Calculations on an O atom (of a hydroxyl; neighbours Ga at 1.87 Å (which has 5 O), In at 2.19 Å (5 O); H at 0.978 Å; 0.98 Å from the defect) at interstitial H (charge +1; as a hydroxyl; nearest metals Ga at 2.4 Å, Ga at 2.5 Å, In at 2.7 Å, Ga at 2.8 Å and Ga at 3.0 Å) in amorphous In-Ga mixed oxide with a molar In-to-Ga ratio of 1:5 (1 eV broadening, energy scale calibrated to ZnO's measured peak) with r²SCAN with a full core hole (remark: not checked against measurements; a learned potential made the glass) yield an O K-edge XANES peak height (absolute cross section, peak 1 of 2) of 1.27 Mb and an O K-edge absorption cross section at the 2nd of 2 peaks of 1.49 Mb.
Calculations on F on O's site next to a vacancy of O in hexagonal La2O3 in P-3m1 (charge -3, spin 1, on the O site with 6 La at a mean 2.73 Å and the O site with 4 La at a mean 2.39 Å, about C1 symmetry, nucleus: O with 4 La at 2.36 to 2.45 Å, 5.97 Å from the atom with the most spin) with r²SCAN on HSE06 geometries (remark: the ground state is unsure) yield an integrated spin magnetization in the atom's Voronoi volume of 0.006 electrons.
Calculations on the reaction O-AlMe2* + H2O → O-AlMe(OH)* + CH4 (co-reactant's ligand exchange; following O-H* + AlMe3 → O-AlMe2* + CH4; the grafted Al is bonded to one O and one OH of the surface) on hydroxylated m-HfO2(-111) with 2.3 terminal and 2.3 bridging OH per nm² (1.31 nm² cell) with RPBE//r²SCAN+rVV10 (remark: not checked against measurements) yield a reactant Ead (negative for exothermic adsorption) of -0.70 eV, a reaction energy with reactants and products at infinite separation of -2.18 eV, a reaction energy from isolated reactants to adsorbed products (before desorption) of -1.99 eV and an E_des of the gas-phase product of -0.19 eV.
With rev-vdW-DF2, we obtain for N2H4(ads) → NH2NH(ads) + H(ads) on acetylacetonate-covered Mo(110) (2.3 ligands/nm²) (1.75 nm² cell, acac: acetylacetonate) (remark: the layer has a lower arrangement that the search missed) a breaking N-H bond distance at the TS of 1.30 angstrom, a magnitude of the imaginary frequency at the transition state in the rigid-slab approximation of 1258 1/cm, a net Bader charge of the adsorbate at the transition state of -0.25 e and a zero-point vibrational energy correction to the forward reaction barrier of -0.19 eV.
Calculations on an ordered monolayer of the alkene C6H12 (C-H* + R-CH=CH2 → C-CH2CH2R*, R = butyl) on diamond(111), with one H on each top C atom (5.21 molecules per nm², 2 per cell) with rev-vdW-DF2 (remark: this kind of calculation missed its lab check; such changes were mostly too negative) yield a change in work function after coating, taken as the vacuum-level step with band bending neglected of -0.46 eV.
Calculations on V impurity at the (11-22) symmetric tilt boundary with [1-100] tilt axis in hexagonal close-packed Ru (one solute atom per 0.95 nm²) with PBEsol (remark: the same calculation in r2SCAN missed its lab check) yield a lowest segregation energy, referenced to a substitutional site in bulk Ru (negative values favour segregation) of -0.11 eV.
Calculations on an intermediate of the gas-phase ligand exchange Co(Me-amd)2 + Al(CH3)3 → Co(Me-amd)(CH3) + Al(Me-amd)(CH3)2 (quartet, with both the old and the new bonds; Me-amd: N,N'-dimethylacetamidinate) with ωB97X-D3(BJ) yield a molar entropy at 298 K and 1 bar referenced to the isolated reactants of -202.5 J/(mol K), a length of the additional Co-Al bond between the two reactants of 2.53 angstrom, a MBO of the extra Co–Al bond between the two reactants of 0.22, a length of the additional Co-C bond between the two reactants of 2.48 angstrom, a MBO of the extra Co–C bond between the two reactants of 0.22 and a Hirshfeld group charge Q of the atoms originating from the first reactant of 0.10 e.
With r²SCAN ΔSCF on HSE06 geometries, we obtain for a C atom (bonded to 1 H at 1.08 Å and 3 C at 1.62 to 1.66 Å; 1.2 Å from the defect's centre; 0.9 Å into the 4H-SiC from the interface at the Si face (0001) of 4H-SiC) at a regular C-C bond with added 2 F (charge -2; 0.2 Å into the amorphous SiO2 from the interface at the Si face (0001) of 4H-SiC) in a stack of model 4 of the polar SiO2/4H-SiC interfaces (remark: atoms' shifts narrowly missed their lab check; one small model of the interface; the passivant doesn't stay bonded at the defect) a C 1s BE shift vs. the same atom without the defect of -1.35 eV.
With harmonic transition-state theory on r²SCAN+rVV10//rev-vdW-DF2, we obtain for the reaction Rh(cyclo[C(CH2)CHCHCHCH])(chd)* → Rh(chd)* + cyclo[C(CH2)CHCHCHCH]* on Rh(100) (chd: 1,3-cyclohexadiene) (remark: the same calculation in rev-vdW-DF2 missed its lab check on barriers; an adsorbate's ring lies on the surface, and has nearly left its metal) a log10 k_fwd (s⁻¹) at 200 °C of 11.1, a log10 k_fwd (s⁻¹) at 300 °C of 11.4 and a log10 k_fwd (s⁻¹) at 400 °C of 11.5.
With r²SCAN ΔSCF on HSE06 geometries, we obtain for an O atom (bonded to 1 H at 0.97 Å and 2 Hf at 2.15 to 2.26 Å; bonded to the added H; 4.7 Å into the amorphous HfO2 from the SiO2/HfO2 interface nearest the channel's lower face) at interstitial H (charge +1; 5.2 Å into the amorphous HfO2 from the SiO2/HfO2 interface nearest the channel's lower face) in a stack of HfO2/SiO2 on Si(110) (remark: atoms' shifts narrowly missed their lab check; one small model of the interface; includes a wider rearrangement of the stack) an O 1s BE shift vs. the same atom without the defect of 1.32 eV.
With PBEsol, we obtain for the band of the O-H stretch of weakly hydrogen-bonded OH bonded to Ga and In (one mode per cell) at the reacting site after the step O-H* + SiH3(NiPr2) → O-SiH3* + HNiPr2 on amorphous InGaZnO4 surface carrying 6.9 × 10¹⁴ OH/cm² (1.2 nm² cell) (remark: not checked against measurements; one small patch, and a learned potential made the glass; the product may have lower forms; rough, from few k-points) an in-plane IR intensity per cell (x + y) of 460 km/mol.
With dielectric-dependent range-separated hybrid r²SCAN, we obtain for a single Ta-for-W substitution in a freestanding 2H-WS2 monolayer strained in plane to εxx = εyy = +4% (remark: depends on the cell's size; a charge is only barely stable; such values missed their lab check) a transition level ε(+/0) measured from the VBM of 0.07 eV, a transition level ε(+/0) measured down from the CBM of 1.84 eV and a vacuum-aligned ε(+1/0) of -6.10 eV.